DFT results

| Crystal | Symmetry | Functional | Result |
|---|---|---|---|
| InNaO12P3Ta | R3c | r²SCAN | P 3p PDOS per atom integrated over occupied states 1.0; P 3p-band center vs. VBM (occupied states) -5.14 eV; O 2p PDOS per atom integrated over occupied states 5.0; O 2p-band center vs. VBM (occupied states) -2.89 eV |
| C10H20N2NiS4 | P21/c | r2SCAN+rVV10 | C 2p PDOS per atom integrated over occupied states 2.8; C 2p-band center vs. VBM (occupied states) -5.99 eV; S 3p PDOS per atom integrated over occupied states 4.3; S 3p-band center vs. VBM (occupied states) -3.28 eV |
| BaMo3Te3 | P6_3/m | r2SCAN+rVV10 | Te 5p PDOS per atom integrated over occupied states 4.6; occupied Te 5p band centre relative to E_F -4.15 eV |
| Ca3Ge3O12Sc2 garnet | - | r²SCAN | Sc 3d PDOS per atom integrated over occupied states 1.2; Sc 3d-band center vs. VBM (occupied states) -2.34 eV; Ge 4s PDOS per atom integrated over occupied states 0.5; Ge 4s-band center vs. VBM (occupied states) -6.33 eV; Ge 4p PDOS per atom integrated over occupied states 1.0; Ge 4p-band center vs. VBM (occupied states) -3.51 eV |
| MgPd4Sc2Sn | R-3m | r²SCAN | Sn 5p PDOS per atom integrated over occupied states 3.2; occupied Sn 5p band centre relative to E_F -3.27 eV |
| Ba2Ga5Zn | Cmcm | r²SCAN | Ga 4p PDOS per atom integrated over occupied states 2.4; occupied Ga 4p band centre relative to E_F -2.64 eV |
| Sc4Y5 | I4/mmm | r²SCAN | Y 4d PDOS per atom integrated over occupied states 2.2; occupied Y 4d band centre relative to E_F -0.98 eV; Sc 3d PDOS per atom integrated over occupied states 1.7; occupied Sc 3d band centre relative to E_F -0.81 eV |
| As3Ba2PdPt4 | P-4m2 | r²SCAN | Ba 5p PDOS per atom integrated over occupied states 6.0; occupied Ba 5p band centre relative to E_F -13.06 eV; Pd 4d PDOS per atom integrated over occupied states 9.4; occupied Pd 4d band centre relative to E_F -2.37 eV; Pt 5d PDOS per atom integrated over occupied states 9.1; occupied Pt 5d band centre relative to E_F -3.26 eV |
| Pt5Bi8I3 | C2/m | r2SCAN+rVV10 | I 5p PDOS per atom integrated over occupied states 5.4; occupied I 5p band centre relative to E_F -2.26 eV |
| Ga2GePd5 | Pbam | r²SCAN | Ge 4s PDOS per atom integrated over occupied states 1.4; occupied Ge 4s band centre relative to E_F -9.79 eV; Ge 4p PDOS per atom integrated over occupied states 2.7; occupied Ge 4p band centre relative to E_F -4.49 eV |
| Ba3OSb2 | Pbam | r2SCAN+rVV10 | Ba 5p PDOS per atom integrated over occupied states 5.9; Ba 5p-band center vs. VBM (occupied states) -13.18 eV; Sb 5s PDOS per atom integrated over occupied states 1.8; Sb 5s-band center vs. VBM (occupied states) -8.51 eV; Sb 5p PDOS per atom integrated over occupied states 4.4; Sb 5p-band center vs. VBM (occupied states) -1.61 eV |
| RuRhSb6 | C2/m | r2SCAN+rVV10 | Ru 4d PDOS per atom integrated over occupied states 7.7; occupied Ru 4d band centre relative to E_F -1.79 eV; Rh 4d PDOS per atom integrated over occupied states 8.5; occupied Rh 4d band centre relative to E_F -2.47 eV; Sb 5s PDOS per atom integrated over occupied states 1.7; occupied Sb 5s band centre relative to E_F -8.97 eV |
| AuCuHfTi | P4mm | r²SCAN | Au 5d PDOS per atom integrated over occupied states 9.6; occupied Au 5d band centre relative to E_F -5.37 eV |
| Cd4F6Se | R-3m | r²SCAN | Cd 4d PDOS per atom integrated over occupied states 10; Cd 4d-band center vs. VBM (occupied states) -7.90 eV; Se 4p PDOS per atom integrated over occupied states 5.2; Se 4p-band center vs. VBM (occupied states) -2.12 eV; F 2p PDOS per atom integrated over occupied states 5.8; F 2p-band center vs. VBM (occupied states) -4.71 eV |
| AgF10Hg4 | C2/m | r²SCAN | Ag 4d PDOS per atom integrated over occupied states 9.3; Ag 4d-band center vs. VBM (occupied states) -2.17 eV; Hg 5d PDOS per atom integrated over occupied states 9.9; Hg 5d-band center vs. VBM (occupied states) -4.05 eV; F 2p PDOS per atom integrated over occupied states 5.7; F 2p-band center vs. VBM (occupied states) -2.94 eV |
| Bi2CHf3 | Immm | r2SCAN+rVV10 | Bi 6p PDOS per atom integrated over occupied states 3.4; occupied Bi 6p band centre relative to E_F -2.92 eV |
| BiMg3Sb | P3m1 | r2SCAN+rVV10 | Bi 6s PDOS per atom integrated over occupied states 1.9; Bi 6s-band center vs. VBM (occupied states) -10.96 eV; Bi 6p PDOS per atom integrated over occupied states 4.9; Bi 6p-band center vs. VBM (occupied states) -2.37 eV; Sb 5s PDOS per atom integrated over occupied states 1.8; Sb 5s-band center vs. VBM (occupied states) -9.54 eV |
| Cl6NaPaTl | P-31c | r2SCAN+rVV10 | Cl 3p PDOS per atom integrated over occupied states 5.4; Cl 3p-band center vs. VBM (occupied states) -4.06 eV |
| Ca4Pd3Pt | P4/mmm | r²SCAN | Pd 4d PDOS per atom integrated over occupied states 9.7; occupied Pd 4d band centre relative to E_F -2.63 eV; Pt 5d PDOS per atom integrated over occupied states 9.5; occupied Pt 5d band centre relative to E_F -2.76 eV |
| Cu2Ge2HfSc | P3m1 | r²SCAN | Sc 3d PDOS per atom integrated over occupied states 2.0; occupied Sc 3d band centre relative to E_F -2.54 eV; Hf 5d PDOS per atom integrated over occupied states 3.2; occupied Hf 5d band centre relative to E_F -3.08 eV; Cu 3d PDOS per atom integrated over occupied states 9.7; occupied Cu 3d band centre relative to E_F -4.03 eV |
| CaCu2Si2 | P4/nmm | r²SCAN | Cu 3d PDOS per atom integrated over occupied states 9.7; occupied Cu 3d band centre relative to E_F -3.81 eV; Si 3p PDOS per atom integrated over occupied states 3.4; occupied Si 3p band centre relative to E_F -3.22 eV |
| La2NiPd4Sb3 | P-4m2 | r²SCAN | La 5d PDOS per atom integrated over occupied states 2.1; occupied La 5d band centre relative to E_F -2.36 eV; La 4f PDOS per atom integrated over occupied states 0.2; occupied La 4f band centre relative to E_F -1.76 eV; Ni 3d PDOS per atom integrated over occupied states 8.8; occupied Ni 3d band centre relative to E_F -1.41 eV |
| Cu2GeNiSe4 | C2 | r²SCAN | Cu 3d PDOS per atom integrated over occupied states 9.7; occupied Cu 3d band centre relative to E_F -2.31 eV; Ni 3d PDOS per atom integrated over occupied states 8.6; occupied Ni 3d band centre relative to E_F -2.61 eV; Ge 4s PDOS per atom integrated over occupied states 1.4; occupied Ge 4s band centre relative to E_F -10.01 eV |
| Ba2Co2O6Pa | R-3m | r2SCAN+U | Ba 5p PDOS per atom integrated over occupied states 5.9; Ba 5p-band center vs. VBM (occupied states) -13.04 eV; Co 3d PDOS per atom integrated over occupied states 7.4; Co 3d-band center vs. VBM (occupied states) -2.33 eV; Pa 6d PDOS per atom integrated over occupied states 1.7; Pa 6d-band center vs. VBM (occupied states) -4.46 eV |
| Ga2Y2Zn | C2/m | r²SCAN | Ga 4p PDOS per atom integrated over occupied states 2.7; occupied Ga 4p band centre relative to E_F -2.12 eV |
| KGeVTe3 | P21/m | r2SCAN+rVV10 | K 3p PDOS per atom integrated over occupied states 6.0; K 3p-band center vs. VBM (occupied states) -14.86 eV; Ge 4s PDOS per atom integrated over occupied states 1.6; Ge 4s-band center vs. VBM (occupied states) -7.98 eV; Ge 4p PDOS per atom integrated over occupied states 2.4; V 3d PDOS per atom integrated over occupied states 3.8 |
| Co3GeY2 | P6_3/mmc | r²SCAN | Y 4d PDOS per atom integrated over occupied states 2.3; occupied Y 4d band centre relative to E_F -2.51 eV; Co 3d PDOS per atom integrated over occupied states 7.8; occupied Co 3d band centre relative to E_F -2.49 eV; Ge 4s PDOS per atom integrated over occupied states 1.4; occupied Ge 4s band centre relative to E_F -9.28 eV |
| Br6Pu2Sc | C2/m | r2SCAN+rVV10 | Sc 3d PDOS per atom integrated over occupied states 1.6; Sc 3d-band center vs. VBM (occupied states) -3.35 eV; Pu 6d PDOS per atom integrated over occupied states 1.8; Pu 5f PDOS per atom integrated over occupied states 5.6; Pu 5f-band center vs. VBM (occupied states) -0.93 eV; Br 4p PDOS per atom integrated over occupied states 5.2 |
| C13H14Cl2CoN2 | Imm2 | r2SCAN+rVV10 | C 2p PDOS per atom integrated over occupied states 2.8; C 2p-band center vs. VBM (occupied states) -4.92 eV; Cl 3p PDOS per atom integrated over occupied states 5.6; Cl 3p-band center vs. VBM (occupied states) -2.56 eV |
| CuAu8Si2 | Immm | r²SCAN | Cu 3d PDOS per atom integrated over occupied states 9.8; occupied Cu 3d band centre relative to E_F -2.77 eV; Au 5d PDOS per atom integrated over occupied states 9.7; occupied Au 5d band centre relative to E_F -4.90 eV; Si 3p PDOS per atom integrated over occupied states 3.1; occupied Si 3p band centre relative to E_F -4.87 eV |
| O8Te2TlY | C2/c | r²SCAN | Tl 6s PDOS per atom integrated over occupied states 1.9; Tl 6s-band center vs. VBM (occupied states) -2.13 eV; Tl 6p PDOS per atom integrated over occupied states 0.5; Tl 6p-band center vs. VBM (occupied states) -3.06 eV; Y 4d PDOS per atom integrated over occupied states 1.1; Y 4d-band center vs. VBM (occupied states) -3.63 eV |
| Na4Np3S8Sc | R-3m | r²SCAN | Sc 3d PDOS per atom integrated over occupied states 1.5; Np 6d PDOS per atom integrated over occupied states 2.0; Np 5f PDOS per atom integrated over occupied states 4.2; Np 5f-band center vs. VBM (occupied states) -0.78 eV; S 3p PDOS per atom integrated over occupied states 4.8; S 3p-band center vs. VBM (occupied states) -3.49 eV |